Computed values

At the r2SCAN meta-GGA level, Zr₄Al₂S (I4̄2d, tetragonal) shows a net spin moment of 0.00 μ_B/atom.

At the r2SCAN meta-GGA level, Mn₂Fe₄Ga₂C (P4/mmm, tetragonal) shows a net spin moment of 1.83 μ_B/atom.

According to r2SCAN meta-GGA, BaAgO₂ (P4/mmm, tetragonal) has a net spin moment of 0.00 μ_B/atom.

According to r2SCAN meta-GGA, Gd₃BiO₃ (C2/m, monoclinic) has a net spin moment of 0.00 μ_B/atom.

According to r2SCAN+rVV10, ScTi₂Co₃ (P4/mmm, tetragonal) has a net spin moment of 0.34 μ_B/atom.

According to r2SCAN meta-GGA, Y₄NiS₃ (P2/c, monoclinic) has a net spin moment of 0.00 μ_B/atom.

At the r2SCAN meta-GGA level, SrAg2In5 (Immm) shows a net spin moment of 0.00 μ_B/atom.

At the r2SCAN meta-GGA level, ThPt₃B (P4mm, tetragonal) shows a net spin moment of 0.00 μ_B/atom.

At the HSE06 hybrid DFT level, CdSnGeAsP (Pm) shows a net spin moment of 0.00 μ_B/atom.

According to rev-vdW-DF2, HoO(NO₃) (Aem2, orthorhombic) (remark: 4f moments left out) has a net spin moment of 0.00 μ_B/atom.

According to r2SCAN meta-GGA, Tm₂Ni₂Sn (P4/mbm, tetragonal) (remark: 4f moments left out) has a net spin moment of 0.00 μ_B/atom.

At the r2SCAN meta-GGA level, Lu₃TaO₇ (C222₁, orthorhombic) shows a net spin moment of 0.00 μ_B/atom.

According to r2SCAN meta-GGA, ordered Sr₀.₅Ca₁.₅Si (P2₁/m, monoclinic) has a net spin moment of 0.00 μ_B/atom.

At the r2SCAN meta-GGA level, Er₂PdGa₃ (Cm, monoclinic) (remark: 4f moments left out) shows a net spin moment of 0.00 μ_B/atom.

At the r2SCAN meta-GGA level, Cu2SnTeSe2 (Imm2) shows a net spin moment of 0.00 μ_B/atom.

At the r2SCAN meta-GGA level, CaGdPt₄ (F4̄3m, cubic) (remark: the magnetic order is undecided) shows a net spin moment of 1.20 μ_B/atom.

According to r2SCAN meta-GGA, Li₂Mg₂Ge₅O₁₃ (P1̄, triclinic) has a net spin moment of 0.00 μ_B/atom.

According to r2SCAN meta-GGA, BaNb₂O₆ (Pbam, orthorhombic) has a net spin moment of 0.00 μ_B/atom.

According to HSE06 hybrid DFT, Zn₂SnS₄ (I4̄, tetragonal) has a net spin moment of 0.00 μ_B/atom.

At the r2SCAN meta-GGA level, NaBa₃Ti₅Ta₃O₂₁ (Cmc2₁, orthorhombic) shows a net spin moment of 0.00 μ_B/atom.

According to r2SCAN meta-GGA, Pr₄CoNi (Pmc2₁, orthorhombic) (remark: 4f moments left out) has a net spin moment of 0.00 μ_B/atom.

According to r2SCAN meta-GGA, ScZr6N8 (Fm-3m) has a net spin moment of 0.00 μ_B/atom.

According to r2SCAN meta-GGA, Zn₄InGaO₇ (P6₃/mmc, hexagonal) has a net spin moment of 0.00 μ_B/atom.

According to r2SCAN meta-GGA, PmCuOSe (P4/nmm, tetragonal) (remark: 4f moments left out) has a net spin moment of 0.00 μ_B/atom.

At the r2SCAN meta-GGA level, Lu₅SbTe₅ (C2/m, monoclinic) shows a net spin moment of 0.00 μ_B/atom.

At the r2SCAN meta-GGA level, Bi₄Fe₃ScO₁₂ (C2, monoclinic) shows a net spin moment of 0.00 μ_B/atom.

At the r2SCAN meta-GGA level, CaLaMgTaO₆ (P2₁, monoclinic) shows a net spin moment of 0.00 μ_B/atom.

According to rev-vdW-DF2, Ba₂CuZn (P6₃/mmc, hexagonal) has a net spin moment of 0.00 μ_B/atom.

At the r2SCAN meta-GGA level, Ca₂RhZn₆ (P3̄m1, trigonal) shows a net spin moment of 0.00 μ_B/atom.

According to r2SCANh, LiNb13O33 (C2/m) has a net spin moment of 0.00 μ_B/atom.

At the r2SCAN+rVV10 level, AgCuHgSnTe4 (I-4) shows a net spin moment of 0.00 μ_B/atom.

According to r2SCAN meta-GGA, Pt₆Cd₂B (Fm3̄m, cubic) has a net spin moment of 0.00 μ_B/atom.